Relaxed structures from a DFT study of these cases:
- an O vacancy with added NH near the interface of orthorhombic Hf0.5Zr0.5O2(100) on amorphous Al2O3
- an O vacancy near the interface of orthorhombic Hf0.5Zr0.5O2(100) on amorphous Al2O3

They can include metastable forms and reference structures, such as a clean host or a free molecule. Learned potentials proposed many of the starting structures, and made any amorphous part.

A periodic cell (Al54HHf25NO180Zr25, charge +2), relaxed in r2SCAN:
286
Lattice="11.3069 0 0 0.0483 11.343 0 0 0 24.4208" pbc="T T T"
O 6.186 1.58 0.095
O 7.091 3.96 0.083
O 8.606 6.121 0.143
O 3.619 8.175 0.132
O 7.511 8.691 0.105
O 4.482 10.743 0.085
O 1.389 3.407 0.165
O 4.674 4.474 0.216
O 10.075 10.078 0.371
O 8.926 2.169 0.454
O 11.116 6.445 0.489
O 1.807 10.99 0.515
Zr 6.399 11.093 0.957
Zr 1.892 1.646 1.146
Zr 8.849 4.262 1.147
Zr 4.133 6.375 1.065
Zr 11.082 8.311 1.23
Hf 1.057 5.061 1.421
Hf 9.849 0.615 1.539
Hf 5.523 3.032 1.455
Hf 7.527 7.216 1.498
Hf 3.229 9.732 1.47
O 3.77 1.804 1.802
O 8.152 10.936 1.957
O 10.635 4.021 2.058
O 1.524 8.604 2.066
O 5.905 6.172 2.226
O 9.414 7.92 2.402
O 0.386 1.13 2.49
O 2.771 5.632 2.532
O 5.059 10.212 2.476
O 7.287 3.406 2.57
O 6.046 1.204 2.696
O 3.833 7.995 2.74
O 1.609 3.382 2.775
O 8.346 5.668 2.777
O 10.546 10.271 2.85
O 0.341 6.412 3.071
O 7.061 8.539 3.096
O 2.614 10.94 3.121
O 9.361 1.757 3.197
O 4.848 3.931 3.21
Zr 4.322 0.64 3.719
Zr 8.771 9.661 3.697
Zr 11.118 2.882 3.775
Zr 2.081 7.429 3.785
Zr 6.561 5.125 3.857
Hf 7.53 1.843 4.067
Hf 3.044 4.077 4.104
Hf 9.851 6.372 4.058
Hf 5.295 8.652 4.085
Hf 0.773 10.891 4.089
O 3.141 2.016 4.625
O 9.967 4.336 4.649
O 0.908 8.858 4.643
O 7.68 11.114 4.621
O 5.406 6.612 4.699
O 0.108 1.267 5.125
O 2.375 5.817 5.122
O 9.174 8.09 5.067
O 4.646 10.388 5.127
O 6.897 3.528 5.189
O 5.763 1.302 5.359
O 1.266 3.542 5.39
O 8.05 5.832 5.361
O 3.509 8.126 5.393
O 10.322 10.364 5.429
O 8.812 2.019 5.817
O 4.304 4.285 5.839
O 11.101 6.566 5.785
O 6.582 8.855 5.799
O 2.047 11.074 5.839
Zr 1.905 1.778 6.397
Zr 8.71 4.081 6.389
Zr 4.176 6.363 6.4
Zr 10.96 8.626 6.386
Zr 6.465 10.902 6.376
Hf 9.938 0.604 6.718
Hf 5.45 2.865 6.726
Hf 0.939 5.141 6.693
Hf 7.713 7.419 6.686
Hf 3.213 9.7 6.743
O 3.746 1.697 7.294
O 10.544 4.005 7.304
O 6.023 6.265 7.262
O 1.486 8.605 7.312
O 8.268 10.814 7.305
O 0.407 1.098 7.735
O 2.695 5.647 7.712
O 9.466 7.937 7.711
O 7.213 3.402 7.766
O 5.004 10.195 7.815
O 8.4 5.649 7.948
O 6.104 1.149 8.025
O 1.579 3.375 8.026
O 3.852 7.946 8.027
O 10.585 10.194 8.054
O 0.357 6.303 8.402
O 9.351 1.779 8.467
O 4.856 3.984 8.488
O 7.1 8.507 8.454
O 2.634 10.793 8.53
Zr 4.345 0.58 9.039
Zr 11.069 2.85 9.018
Zr 6.567 5.158 8.983
Zr 2.047 7.407 9.012
Zr 8.773 9.714 9.076
Hf 3.049 4.013 9.331
Hf 9.86 6.368 9.262
Hf 0.764 10.77 9.323
Hf 7.544 1.89 9.382
Hf 5.311 8.608 9.394
O 3.172 1.98 9.925
O 5.41 6.582 9.917
O 10.095 4.372 10.025
O 0.849 8.797 9.965
O 7.695 11.226 9.967
O 2.424 5.736 10.23
O 0.124 1.169 10.312
O 9.239 8.057 10.3
O 6.934 3.598 10.378
O 8.061 5.833 10.46
O 4.667 10.346 10.561
O 5.708 1.362 10.703
O 1.272 3.465 10.679
O 3.453 8.068 10.683
O 10.235 10.41 10.704
O 6.764 8.993 10.985
O 8.883 2.114 11.119
O 11.083 6.603 11.076
O 2.034 10.911 11.226
O 4.303 4.263 11.255
Zr 1.863 1.565 11.502
Zr 8.578 4.181 11.644
Zr 3.968 6.274 11.649
Hf 7.684 7.364 11.729
Zr 10.879 8.656 11.691
Zr 6.504 10.931 11.69
Hf 0.681 5.023 11.814
Hf 9.996 0.733 12.053
Hf 3.304 9.553 12.116
Hf 5.309 2.746 12.216
O 5.811 6.998 12.422
O 3.378 1.972 12.748
O 10.38 4.178 12.727
O 2.153 5.979 12.705
O 8.356 11.046 12.73
O 1.377 8.648 12.822
O 0.38 1.656 12.908
O 7.096 3.335 12.98
O 8.116 5.76 13.044
N 8.894 8.464 13.04
O 5.919 0.895 13.228
O 10.034 7.573 13.326
O 5.23 9.656 13.294
O 10.849 10.388 13.344
O 3.637 7.666 13.438
O 9.463 1.984 13.92
O 1.344 3.865 13.897
Al 5.334 7.772 13.93
O 2.858 10.47 13.912
Al 10.972 2.991 13.967
Al 9.166 10.009 14.026
O 4.429 3.766 14.1
Al 1.994 7.116 14.121
Al 2.872 2.907 14.159
Al 1.161 9.936 14.223
Al 7.959 2.725 14.362
Al 7.651 5.714 14.737
Al 6.445 0.292 14.796
O 5.889 6.097 14.81
O 0.352 6.344 14.805
Al 4.221 9.999 15.007
Al 10.251 7.35 15.07
Al 4.481 5.086 15.214
O 7.881 10.511 15.231
O 2.796 5.737 15.334
O 1.621 8.454 15.322
O 8.135 4.147 15.415
O 7.069 1.759 15.47
Al 1.042 4.853 15.488
O 5.209 8.482 15.518
O 10.16 9.091 15.513
O 2.352 2.238 15.613
O 10.838 3.819 15.664
O 0.838 11.037 15.67
O 8.759 6.697 15.781
O 5.14 11.303 15.825
H 7.95 8.327 16.395
Al 1.694 0.988 16.536
O 3.284 9.954 16.554
Al 9.383 3.949 16.699
Al 11.121 10.034 16.674
O 4.474 4.805 16.97
Al 2.281 8.637 16.954
Al 8.282 10.365 16.953
Al 7.346 1.954 17.175
Al 5.282 7.832 17.168
O 9.087 2.304 17.322
O 1.287 5.16 17.299
O 8.069 8.635 17.315
Al 3.006 5.621 17.537
O 6.505 6.508 17.515
O 3.463 7.371 17.504
O 9.868 10.941 17.473
Al 4.392 11.014 17.509
O 7.297 0.269 17.748
O 0.501 1.406 17.794
Al 8.507 6.839 17.82
O 0.815 9.18 17.848
O 2.848 0.681 17.855
O 6.466 3.189 17.87
Al 5.962 4.812 17.944
O 8.943 5.061 18.008
O 5.367 9.393 17.954
Al 10.142 1.214 18.277
O 10.392 7.109 18.265
Al 0.31 5.848 18.606
O 5.088 0.246 19.053
Al 1.69 1.103 19.19
O 1.395 7.054 19.327
Al 0.106 8.335 19.31
O 3.212 5.398 19.357
Al 6.942 0.114 19.481
O 5.902 4.921 19.701
O 8.015 6.83 19.699
Al 5.049 9.285 19.659
O 10.239 2.151 19.808
O 1.728 2.87 19.759
O 10.906 4.762 19.785
O 5.033 7.505 19.866
O 3.257 9.178 19.858
O 8.831 0.202 19.966
Al 9.09 5.121 19.989
Al 3.139 7.249 19.973
O 0.562 11.17 19.982
O 9.868 8.905 20.116
O 4.486 2.832 20.345
O 8.149 3.704 20.333
Al 3.106 3.896 20.276
Al 6.341 6.458 20.343
O 6.843 1.63 20.367
Al 0.137 3.224 20.436
O 6.502 10.021 20.375
O 2.788 0.538 20.514
Al 4.466 1.08 20.469
Al 6.309 3.371 20.531
Al 8.633 1.989 20.648
Al 10.271 10.6 20.654
Al 2.072 10.235 20.753
O 0.876 8.878 20.959
Al 8.947 7.718 21.165
O 9.332 6.001 21.562
O 3.075 7.166 21.851
O 5.018 0.284 21.973
O 2.548 4.311 21.953
O 7.76 8.701 22.046
O 0.247 2.776 22.135
O 6.437 6.248 22.074
Al 6.349 10.306 22.127
O 6.269 3.499 22.32
O 8.767 2.046 22.402
O 0.484 6.355 22.411
Al 0.288 8.115 22.425
O 2.789 10.098 22.42
O 10.326 10.56 22.398
O 5.31 8.891 22.534
Al 2.13 5.897 22.681
Al 3.615 8.579 22.849
Al 1.821 2.989 22.931
O 9.883 7.99 22.894
Al 3.651 0.143 23.117
Al 6.599 7.77 23.113
Al 10.058 5.999 23.304
O 2.749 1.605 23.39
Al 10.201 2.472 23.417
Al 6.051 4.968 23.418
Al 8.847 9.586 23.421
O 7.46 10.885 23.389
Al 7.348 2.465 23.457
O 10.025 4.223 23.77
O 0.828 8.938 23.84
Al 0.255 10.682 23.828
O 11.134 1.103 24.241
O 5.905 6.677 24.325
O 2.399 5.841 24.396

A periodic cell (Al54HHf25NO180Zr25, charge +3, net moment 1 μB), relaxed in r2SCAN:
286
Lattice="11.3069 0 0 0.0483 11.343 0 0 0 24.4208" pbc="T T T"
O 7.14 4.02 0.032
O 6.207 1.626 0.088
O 3.638 8.172 0.114
O 7.564 8.678 0.12
O 4.491 10.783 0.101
O 1.407 3.403 0.178
O 4.679 4.509 0.207
O 8.775 6.146 0.221
O 10.074 10.11 0.368
O 8.967 2.164 0.488
O 11.04 6.454 0.469
O 1.801 10.97 0.525
Zr 6.426 11.123 0.945
Zr 1.914 1.629 1.139
Zr 4.152 6.396 1.072
Zr 8.875 4.198 1.184
Zr 11.078 8.456 1.293
Hf 9.873 0.629 1.542
Hf 5.524 3.048 1.458
Hf 1.096 5.03 1.464
Hf 7.532 7.234 1.546
Hf 3.265 9.732 1.463
O 3.79 1.832 1.801
O 8.18 10.943 1.97
O 10.663 4.03 2.073
O 1.555 8.593 2.062
O 5.909 6.182 2.253
O 9.447 7.909 2.426
O 0.409 1.129 2.504
O 2.816 5.626 2.536
O 5.098 10.21 2.475
O 7.304 3.404 2.55
O 6.065 1.218 2.687
O 3.861 7.999 2.732
O 1.633 3.396 2.787
O 8.359 5.665 2.787
O 10.612 10.216 2.816
O 0.374 6.39 3.072
O 7.101 8.537 3.11
O 2.648 10.945 3.111
O 9.391 1.764 3.21
O 4.88 3.931 3.221
Zr 4.354 0.643 3.72
Zr 8.811 9.668 3.717
Zr 11.149 2.881 3.801
Zr 2.112 7.424 3.792
Zr 6.584 5.127 3.877
Hf 7.553 1.84 4.071
Hf 3.081 4.078 4.124
Hf 9.881 6.365 4.073
Hf 5.319 8.66 4.094
Hf 0.817 10.899 4.096
O 3.168 2.016 4.626
O 0.94 8.859 4.633
O 7.706 11.116 4.617
O 9.999 4.334 4.654
O 5.445 6.622 4.706
O 0.145 1.273 5.139
O 2.41 5.82 5.13
O 9.21 8.094 5.084
O 4.677 10.394 5.129
O 6.936 3.527 5.188
O 5.795 1.305 5.359
O 1.306 3.546 5.408
O 8.093 5.831 5.376
O 3.549 8.13 5.376
O 10.348 10.376 5.399
O 8.841 2.02 5.822
O 4.347 4.292 5.84
O 11.133 6.567 5.796
O 6.617 8.856 5.802
O 2.075 11.074 5.835
Zr 1.95 1.785 6.411
Zr 8.745 4.082 6.41
Zr 4.223 6.37 6.405
Zr 11.004 8.634 6.387
Zr 6.498 10.906 6.384
Hf 9.977 0.615 6.717
Hf 5.492 2.872 6.738
Hf 0.968 5.145 6.715
Hf 7.758 7.423 6.7
Hf 3.255 9.699 6.742
O 6.077 6.257 7.25
O 3.787 1.705 7.294
O 10.582 3.992 7.3
O 1.537 8.575 7.283
O 8.316 10.816 7.291
O 2.735 5.654 7.717
O 9.518 7.948 7.743
O 0.451 1.108 7.751
O 7.255 3.41 7.771
O 5.048 10.2 7.814
O 6.147 1.154 8.025
O 1.612 3.386 8.05
O 8.447 5.667 7.982
O 3.906 7.956 8.001
O 10.646 10.202 8.02
O 0.382 6.288 8.443
O 9.394 1.772 8.481
O 4.892 3.974 8.491
O 7.157 8.511 8.459
O 2.682 10.802 8.51
Zr 4.389 0.587 9.044
Zr 11.104 2.873 9.042
Zr 6.601 5.167 8.999
Zr 2.126 7.383 8.997
Zr 8.827 9.729 9.056
Hf 9.888 6.396 9.306
Hf 0.814 10.832 9.287
Hf 7.586 1.882 9.395
Hf 3.09 4.009 9.358
Hf 5.368 8.6 9.395
O 5.365 6.556 9.836
O 3.179 1.965 9.928
O 0.923 8.807 9.898
O 7.711 11.201 9.945
O 10.064 4.383 10
O 2.442 5.733 10.245
O 0.163 1.201 10.328
O 7.001 3.608 10.376
O 9.301 8.119 10.376
O 8.055 5.91 10.518
O 4.722 10.346 10.538
O 10.328 10.434 10.641
O 5.735 1.373 10.716
O 1.299 3.482 10.726
O 3.503 8.075 10.672
O 6.796 8.931 11.011
O 8.877 2.067 11.157
O 4.355 4.24 11.235
O 11.105 6.62 11.183
O 2.051 10.903 11.219
Zr 1.892 1.565 11.531
Zr 8.63 4.177 11.637
Zr 4.08 6.275 11.629
Zr 11.065 8.739 11.599
Zr 6.536 10.912 11.693
Hf 7.869 7.421 11.85
Hf 0.783 5.051 11.894
Hf 10.028 0.69 12.089
Hf 3.382 9.562 12.104
Hf 5.348 2.761 12.237
O 5.918 6.875 12.337
O 8.445 10.804 12.615
O 10.437 4.12 12.679
O 2.322 5.96 12.724
O 3.436 1.964 12.763
O 1.451 8.589 12.812
O 0.405 1.614 12.946
O 7.104 3.46 13.029
O 8.305 5.774 13.065
O 9.607 8.088 13.077
O 6.125 0.945 13.224
O 5.241 9.771 13.219
O 10.888 10.32 13.284
O 3.792 7.719 13.434
O 9.443 1.966 13.903
O 1.365 3.876 13.893
Al 5.574 7.787 13.864
N 7.452 8.539 13.91
O 2.87 10.452 13.896
Al 10.98 2.967 13.964
Al 9.052 9.792 13.992
O 4.409 3.801 14.129
Al 2.103 7.167 14.063
Al 2.887 2.894 14.181
Al 1.182 9.927 14.217
Al 7.953 2.725 14.377
O 0.292 6.348 14.461
Al 7.59 5.607 14.641
Al 10.221 7.388 14.628
Al 6.473 0.354 14.845
O 5.899 6.078 14.778
Al 4.25 9.974 14.984
Al 4.442 5.158 15.21
O 7.974 10.689 15.226
O 2.744 5.816 15.344
O 1.593 8.422 15.3
O 8.175 4.159 15.431
Al 0.98 4.947 15.417
O 10.117 9.001 15.425
O 6.991 1.864 15.514
O 8.759 6.758 15.528
O 5.337 8.523 15.475
O 2.316 2.14 15.565
O 10.823 3.855 15.621
O 0.791 10.975 15.661
O 5.136 11.304 15.802
H 8.374 7.612 15.863
Al 1.633 0.934 16.523
O 3.297 9.907 16.509
Al 11.066 9.939 16.631
Al 9.404 3.933 16.726
Al 8.249 10.304 16.93
O 4.442 4.887 16.96
Al 6.083 8.116 17.024
Al 2.25 8.63 16.955
Al 7.323 1.971 17.216
O 1.167 5.245 17.236
O 7.883 8.573 17.215
O 9.076 2.29 17.336
Al 2.924 5.654 17.517
O 6.651 6.453 17.481
O 9.84 10.845 17.473
Al 4.358 11.004 17.482
O 7.294 0.258 17.731
O 2.79 0.622 17.837
O 0.45 1.381 17.777
O 3.133 7.375 17.776
O 0.767 9.149 17.84
O 6.449 3.212 17.934
Al 5.92 4.841 17.94
O 5.377 9.411 17.939
O 8.985 5.096 18.002
Al 8.484 6.891 17.993
Al 10.099 1.139 18.29
O 10.304 7.159 18.303
Al 0.217 5.861 18.612
O 5.062 0.284 19.005
Al 1.652 1.086 19.171
O 3.121 5.349 19.325
Al 0.061 8.348 19.334
Al 6.896 0.096 19.452
O 1.224 7 19.498
Al 5 9.238 19.626
O 1.694 2.846 19.745
O 5.858 4.943 19.701
O 10.205 2.125 19.81
O 10.864 4.732 19.794
O 7.958 6.843 19.767
Al 3.065 7.249 19.78
O 3.221 9.206 19.848
O 8.809 0.187 19.949
O 4.988 7.494 19.884
Al 9.073 5.084 20.012
O 0.529 11.181 19.972
O 9.823 8.91 20.139
O 4.456 2.825 20.325
O 8.111 3.686 20.322
Al 3.065 3.879 20.262
Al 4.44 1.073 20.445
O 6.817 1.61 20.364
Al 0.11 3.193 20.424
Al 6.272 6.462 20.384
O 6.437 10.014 20.358
O 2.76 0.545 20.511
Al 6.267 3.361 20.47
Al 8.602 1.967 20.641
Al 10.255 10.597 20.66
Al 2.056 10.247 20.753
O 0.826 8.941 20.989
Al 8.924 7.723 21.194
O 9.302 5.982 21.574
O 3.035 7.172 21.824
O 5.003 0.293 21.963
O 2.533 4.297 21.96
O 0.232 2.761 22.133
O 6.407 6.273 22.109
O 7.734 8.728 22.052
Al 6.327 10.306 22.11
O 6.221 3.524 22.282
O 8.735 2.052 22.407
O 0.467 6.343 22.449
Al 0.281 8.112 22.424
O 2.769 10.101 22.434
O 10.293 10.591 22.41
O 5.296 8.905 22.569
Al 2.133 5.897 22.662
Al 3.593 8.561 22.807
Al 1.805 2.977 22.93
O 9.867 7.997 22.857
Al 3.649 0.141 23.109
Al 6.591 7.805 23.138
Al 10.089 5.957 23.244
O 2.735 1.593 23.403
Al 7.293 2.518 23.387
Al 10.191 2.457 23.407
Al 6.036 4.983 23.397
Al 8.844 9.599 23.407
O 7.43 10.88 23.401
O 10.026 4.203 23.769
Al 0.26 10.696 23.803
O 0.791 8.925 23.862
O 11.153 1.108 24.238
O 2.342 5.876 24.414
O 5.993 6.685 24.378

A periodic cell (Al54HHf25NO180Zr25, charge +4), relaxed in r2SCAN:
286
Lattice="11.3069 0 0 0.0483 11.343 0 0 0 24.4208" pbc="T T T"
O 7.106 3.983 0.008
O 6.176 1.603 0.064
O 3.62 8.161 0.112
O 7.592 8.642 0.088
O 4.483 10.765 0.086
O 1.394 3.383 0.16
O 4.677 4.49 0.186
O 8.698 6.11 0.196
O 10.083 10.067 0.375
O 8.943 2.152 0.479
O 11.134 6.445 0.456
O 1.796 10.961 0.519
Zr 6.401 11.117 0.949
Zr 1.895 1.616 1.134
Zr 4.141 6.397 1.069
Zr 8.848 4.198 1.172
Zr 11.083 8.366 1.28
Hf 1.078 5.026 1.434
Hf 9.858 0.605 1.544
Hf 5.502 3.027 1.456
Hf 7.546 7.22 1.53
Hf 3.251 9.73 1.459
O 3.771 1.823 1.793
O 8.157 10.927 1.958
O 10.64 4.042 2.063
O 1.54 8.607 2.07
O 5.898 6.195 2.232
O 9.427 7.904 2.425
O 0.39 1.129 2.498
O 7.275 3.409 2.541
O 2.782 5.637 2.522
O 5.079 10.214 2.469
O 6.046 1.218 2.679
O 3.845 8 2.734
O 1.609 3.394 2.783
O 8.341 5.662 2.789
O 10.57 10.237 2.841
O 0.345 6.419 3.064
O 7.079 8.536 3.102
O 2.625 10.951 3.105
O 9.365 1.77 3.195
O 4.85 3.946 3.2
Zr 4.324 0.646 3.723
Zr 8.783 9.667 3.719
Zr 11.123 2.887 3.789
Zr 2.091 7.431 3.795
Zr 6.559 5.128 3.872
Hf 7.533 1.844 4.068
Hf 3.049 4.087 4.117
Hf 9.859 6.371 4.078
Hf 5.304 8.664 4.091
Hf 0.788 10.9 4.094
O 3.143 2.028 4.621
O 9.971 4.342 4.648
O 7.687 11.124 4.616
O 5.417 6.618 4.694
O 0.924 8.864 4.651
O 0.114 1.28 5.131
O 2.378 5.827 5.133
O 9.185 8.1 5.097
O 4.653 10.397 5.12
O 6.907 3.535 5.179
O 5.77 1.312 5.358
O 1.275 3.559 5.409
O 8.062 5.842 5.388
O 3.532 8.129 5.393
O 10.328 10.38 5.42
O 8.813 2.034 5.816
O 4.322 4.309 5.831
O 11.1 6.575 5.807
O 6.597 8.862 5.804
O 2.053 11.088 5.83
Zr 1.905 1.792 6.405
Zr 8.715 4.092 6.405
Zr 4.192 6.372 6.416
Zr 10.97 8.643 6.4
Zr 6.471 10.914 6.385
Hf 9.943 0.624 6.718
Hf 5.46 2.885 6.73
Hf 0.933 5.156 6.721
Hf 7.734 7.437 6.716
Hf 3.219 9.705 6.741
O 3.745 1.746 7.286
O 10.54 4.015 7.294
O 6.046 6.285 7.256
O 1.499 8.58 7.308
O 8.285 10.828 7.304
O 2.695 5.669 7.735
O 0.407 1.127 7.752
O 7.222 3.429 7.769
O 9.491 7.963 7.782
O 5.009 10.214 7.793
O 6.107 1.171 8.028
O 8.412 5.696 8.011
O 3.859 7.97 8.042
O 10.613 10.215 8.04
O 1.547 3.407 8.055
O 9.349 1.792 8.478
O 4.858 4.007 8.478
O 0.337 6.304 8.478
O 7.133 8.542 8.48
O 2.636 10.825 8.49
Zr 4.336 0.614 9.026
Zr 6.599 5.162 8.998
Zr 2.065 7.418 9.022
Zr 11.029 2.916 9.054
Zr 8.806 9.741 9.076
Hf 3.039 4.017 9.32
Hf 0.773 10.883 9.294
Hf 7.55 1.89 9.403
Hf 9.844 6.415 9.356
Hf 5.339 8.633 9.396
O 5.366 6.568 9.836
O 3.112 1.996 9.902
O 9.948 4.401 9.971
O 0.909 8.848 9.96
O 7.686 11.204 9.961
O 0.106 1.256 10.33
O 2.401 5.744 10.279
O 6.967 3.624 10.383
O 9.261 8.137 10.465
O 4.683 10.371 10.467
O 7.997 5.959 10.605
O 5.69 1.371 10.717
O 3.502 8.088 10.743
O 10.314 10.453 10.667
O 1.253 3.564 10.767
O 6.723 8.909 11.069
O 2.02 11.009 11.148
O 8.834 2.086 11.158
O 4.323 4.208 11.184
O 11.118 6.649 11.243
Zr 1.827 1.668 11.531
Zr 4.129 6.204 11.507
Zr 8.604 4.21 11.691
Zr 11.017 8.75 11.655
Zr 6.482 10.912 11.71
Hf 0.9 5.166 11.992
Hf 7.822 7.455 11.965
Hf 3.279 9.693 12.014
Hf 9.955 0.707 12.091
Hf 5.349 2.75 12.219
O 5.77 6.929 12.444
O 10.464 4.211 12.634
O 8.403 10.748 12.635
O 3.423 1.97 12.736
O 2.519 6.156 12.805
O 1.46 8.635 12.843
O 0.34 1.634 12.951
O 7.062 3.485 13.009
O 5.077 9.949 13.095
O 6.214 0.989 13.239
O 8.221 5.796 13.153
O 9.524 8.12 13.218
O 10.841 10.341 13.315
O 1.406 3.923 13.819
O 2.717 10.625 13.809
O 9.37 2.045 13.854
Al 10.929 3.021 13.902
Al 5.504 7.621 14.024
Al 2.904 2.912 14.149
O 4.431 3.796 14.099
Al 9.075 9.825 14.055
Al 2.119 7.273 14.186
O 3.803 8.1 14.167
Al 1.114 9.995 14.226
N 7.343 8.425 14.323
Al 7.846 2.718 14.374
O 0.356 6.37 14.449
Al 7.679 5.673 14.818
Al 10.242 7.388 14.797
Al 4.1 9.992 14.757
Al 6.497 0.331 14.861
O 5.892 6.059 14.89
H 7.949 7.886 14.943
Al 4.452 5.085 15.25
O 6.201 8.699 15.32
O 8.066 10.77 15.268
Al 1.017 4.934 15.415
O 2.765 5.771 15.411
O 1.412 8.489 15.377
O 10.842 3.866 15.549
O 8.109 4.111 15.464
O 10.102 9.061 15.517
O 6.917 1.863 15.562
O 2.346 2.266 15.591
O 8.952 6.598 15.746
O 0.801 11.046 15.684
O 5.098 11.224 15.686
O 3.382 9.758 16.387
Al 1.685 0.999 16.486
Al 9.435 3.954 16.655
Al 11.157 9.942 16.67
O 4.499 4.824 16.991
Al 2.266 8.599 16.966
Al 8.399 10.321 16.953
Al 6.399 8.131 17.079
Al 7.375 1.962 17.232
O 9.132 2.297 17.244
O 1.193 5.159 17.253
O 6.775 6.422 17.416
O 8.059 8.645 17.424
Al 4.392 10.903 17.369
Al 2.952 5.587 17.512
O 9.964 10.902 17.538
Al 8.692 6.848 17.742
O 7.388 0.25 17.755
O 2.827 0.519 17.759
O 0.564 1.482 17.768
O 3.107 7.314 17.778
O 5.387 9.3 17.822
Al 6.001 4.842 17.93
O 0.845 9.17 17.903
O 6.536 3.196 18.033
O 9.078 5.035 18.005
Al 10.215 1.232 18.165
O 10.44 7.111 18.27
Al 0.282 5.783 18.642
O 5.092 0.138 18.948
Al 1.729 1.04 19.149
O 3.153 5.295 19.322
Al 0.127 8.297 19.334
Al 6.968 0.013 19.458
Al 5.013 9.218 19.538
O 1.276 6.936 19.551
O 5.897 4.95 19.684
O 8.052 6.776 19.714
O 10.179 2.036 19.769
O 1.711 2.781 19.776
O 10.89 4.67 19.817
Al 3.125 7.199 19.776
O 5.043 7.474 19.845
O 3.246 9.157 19.803
Al 9.09 5.076 19.965
O 0.582 11.171 19.982
O 8.739 0.077 20.138
O 9.901 8.863 20.139
O 6.792 1.567 20.314
O 4.481 2.779 20.261
O 8.145 3.641 20.32
Al 3.08 3.825 20.257
Al 6.355 6.466 20.345
O 6.436 9.939 20.336
Al 4.534 1.018 20.388
Al 0.1 3.108 20.412
Al 6.28 3.334 20.382
O 2.849 0.49 20.454
Al 8.59 1.877 20.649
Al 2.109 10.216 20.728
Al 10.289 10.57 20.651
O 0.884 8.905 20.98
Al 8.953 7.683 21.14
O 9.343 5.943 21.577
O 3.091 7.135 21.81
O 5.046 0.262 21.942
O 2.54 4.256 21.945
O 7.777 8.701 22.02
O 0.21 2.71 22.127
O 6.482 6.252 22.079
Al 6.353 10.263 22.092
O 6.236 3.509 22.223
O 8.724 2.032 22.406
O 0.482 6.331 22.44
Al 0.294 8.103 22.417
O 2.814 10.07 22.408
O 10.349 10.535 22.408
Al 2.157 5.867 22.623
O 5.336 8.871 22.584
Al 3.632 8.532 22.799
Al 1.792 2.943 22.911
O 9.883 7.96 22.869
Al 3.675 0.128 23.076
Al 6.634 7.767 23.12
Al 10.086 5.956 23.291
O 2.73 1.563 23.379
Al 10.179 2.441 23.417
Al 7.275 2.489 23.376
Al 6.044 4.973 23.363
Al 8.876 9.573 23.399
O 7.445 10.842 23.399
O 10.029 4.19 23.778
Al 0.267 10.673 23.822
O 0.811 8.909 23.856
O 11.131 1.085 24.247
O 5.954 6.658 24.337
O 2.396 5.817 24.375
